[hybrid DFT (HSE06)] Ga4TiO8 (No. 12): κ_lat (a axis, 300 K, HSE06 BTE) = 5.45 W m-1 K-1, lattice thermal conductivity along the b axis at 300 K from the Boltzmann transport equation with HSE06 = 17.26 W m-1 K-1, c-axis lattice thermal conductivity at 300 K from the Boltzmann transport equation with HSE06 = 7.73 W m-1 K-1, mean free path above which phonons carry half of the heat at 300 K (Boltzmann transport, HSE06) = 35.5 nm, isotropic average of κl at 300 K in the absence of isotopic disorder (HSE06 Boltzmann transport calculation) = 10.26 W m-1 K-1, four-phonon scattering fraction for heat-carrying phonons at 300 K (BTE, HSE06) = 9.7 %